Computed values

Crystal  Space group  System  Functional  Remark  Result
bare AlN(10-10)  -  ordered monolayer of the carboxylic acid C12H22O2 (R-COOH → RCOO* + H*, R = undec-10-enyl, H* on a surface anion), 3.24 molecules per nm², 1 per cell  rev-vdW-DF2  -  gauche defect count of the molecular tails 0 per cell; ⟨N_bonds⟩ (molecule–surface) 2 per molecule; average length of the bonds between the molecule's oxygen and surface aluminum 1.89 Å
orthorhombic rhodium monosilicide (RhSi)  Pnma  Fe_Rh  RPBE on r2SCAN geometries  not checked against measurements  solution energy of Fe relative to bulk Fe and bulk Rh 1.21 eV
P63mc GaN containing 1.2×10²¹ cm⁻³ of Sc_Ga substitutional defects (2.78% of Ga sites)  -  periodic charge-neutral doping, pristine r2SCAN lattice constants, SOC not included  HSE06 on r2SCAN geometries  not checked against measurements  ΔEV on doping (host-core aligned) -0.052 eV; unfolded spectral weight of the valence band maximum 97 %; Sc character at the top of the valence band 0.7 %; doping-induced conduction band edge shift (aligned at the host cores) 0.054 eV; unfolded spectral weight of the conduction band minimum 98 %; Sc contribution to the conduction band minimum 0.4 %
gas-phase dissociative ionization e⁻ + Nb(O)Et3 → Nb(O)Et2 + C2H5⁺ + 2 e⁻  -  -  r2SCAN-D4//ωB97X-D3(BJ)  not checked against measurements  thermochemical threshold Eth(0 K) 10.78 eV
fifth transition state in the aqueous cleavage of the Si-N bond of Si(SiH3)2(NH2)-NHSiH3 (a cluster model of silicon-rich nitride) by water (helped by H3PO4)  -  3 further explicit waters, etchant at 1 mol/L, associative path; at this point: Si-O breaks  B3LYP-D4/C-PCM  -  r(Si–N_leaving) 2.012 Å; magnitude of the imaginary wavenumber 95 cm⁻¹
dissociation of adsorbed SiH2I2 into SiHI2* and H* on Si-terminated WSi2(112) (tetragonal phase) bearing 9.6 CO per nm²  -  lateral cell area: 1.24 nm²  r2SCAN+rVV10//rev-vdW-DF2  the same calculation in rev-vdW-DF2 missed its lab check on clean surfaces' barriers; the layer has a lower arrangement that the search missed; the surface itself rearranges; counts from the reactant's rearranged layer; the search may have missed a lower arrangement of the layer; may include a further rebuilding of the surface; the layer is metastable; only an estimate, as no saddle converged; it binds differently on the clean surface; the top lies below the separated reactants or products  ΔEa,app (covered − clean), with gas-phase reference states 1.24 eV
initially bare 4H-SiC(11-20) after adsorption of 22.4 O per nm²  -  reaction O(g) → O(surface), A = 1.07 nm² per surface cell  RPBE//r2SCAN+rVV10  r2SCAN+rVV10 missed its lab check on metals; a lower structure may exist; a rebuilt layer, which a real surface needn't reach  coverage-averaged reaction energy, 0 → this coverage -5.95 eV
an O vacancy holding one H in amorphous In-Sn-Zn oxide (In:Sn:Zn = 4:1:1)  -  11 sampled sites that can trap electrons, Fermi level at the conduction band minimum  HISS  a learned potential made the glass; not checked against measurements  site fraction with stable q = +1 100 %
OH-terminated α-cristobalite SiO2(101) with 4.9 single Si-OH groups per nm²  -  band of the O-H stretch of hydrogen-bonded OH bonded to Mo (one mode per cell) at the reacting site after the step O-MoOCl3* + H2O → O-MoOCl2(OH)* + HCl (earlier: MoOCl4 binds at O-H and loses Cl as HCl), A_cell = 1.6 nm²  rev-vdW-DF2  such values missed their lab check in r2SCAN+rVV10; the product may have lower forms  harmonic frequency 3002 cm⁻¹
clean Ru(0001)  -  band of the scissor of CH2 bonded to C and three Ru (one mode per cell) at the reacting site after the step ZnEt2 → ZnEt* + Et*, A_cell = 1.0 nm²  DFT (PBEsol)  not checked against measurements; the product may have lower forms  per-cell infrared absorption intensity for light polarized normal to the surface 0.1 km/mol
the aqueous equilibrium [Rh(H2O)6]³⁺ + NH3 ⇌ [Rh(NH3)(H2O)5]³⁺ + H2O  -  -  ωB97M-V/C-PCM//B3LYP-D4 with no outer waters  the same calculation in ωB97M-V/SMD missed its lab check  decadic logarithm of the complexation constant at 25 °C 16.0
orthorhombic hafnium(IV) oxide (HfO2)  Pca21  Sc_Hf-C_O associate, charge 0, spin 1/2, on the O site with 3 Hf at a mean 2.10 Å, about C1 symmetry, nucleus: O with 3 Hf at 2.04 to 2.12 Å, 2.65 Å from the atom with the most spin  r2SCAN on HSE06 geometries  this charge is never the stable one; the electron may be partly the host's own  e²qQ/h for ¹⁷O 1.63 MHz; ∫(ρ↑ − ρ↓) dV over the atom's Voronoi cell 0.029 electrons
single Cr adatom on 1L-MoSe2  -  -  rev-vdW-DF2  the same calculation in r2SCAN+rVV10 missed its lab check on barriers; a closer site of lower spin may have been missed  lowest hopping diffusion barrier 0.217 eV
bare β-Ga2O3(010)  -  etch step PF3(g) → F (on 2 Ga) + PF2 (on 1 Ga and 1 O), with the surface's Ga-O parted (PF3 breaking its P-F bond), 1.37 nm² cell  r2SCAN+rVV10  the saddle covers only a later part of the step; the surface is metastable, as it has a lower form; charges from the smooth valence density  Bader charge of the reacting Ga atom at the transition state 1.92 e; Bader charge of the reacting O atom at the transition state -1.38 e; Bader charge of the reacting P atom at the transition state 2.49 e; Bader charge of the reacting F atom at the transition state -0.74 e
trigonal Pd2Al3  P-3m1  free-standing [2-1-10] NW (diameter 0.49 nm), periodic Al3Pd2 cell of 5 atoms, current parallel to the wire, at 300 K  PBEsol on rescaled r2SCAN geometries  not checked against measurements; partly reconstructed from the ideal cut  ballistic conductance G with a rigid -0.2 eV shift of the Fermi level 2.94 G₀; ballistic conductance G with a rigid -0.1 eV shift of the Fermi level 3.00 G₀; ballistic conductance G with a rigid +0.1 eV shift of the Fermi level 2.99 G₀; ballistic conductance G with a rigid +0.2 eV shift of the Fermi level 2.91 G₀
fragmentation of surface-bound Ni(CH3N(CH2)CH2CH2N(CH3)CH3) into adsorbed atomic nickel and adsorbed CH3N(CH2)CH2CH2N(CH3)CH3 on the aluminum-terminated Ni2Al3(10-11) facet  -  -  harmonic transition-state theory on rev-vdW-DF2  this method missed its lab check on barriers; the surface itself rearranges; a lower minimum than the products' lies just after the saddle  log₁₀(k_−1/s⁻¹), reverse step, per site with θ = 1 for each reacting adsorbate, T = 300 °C 3.7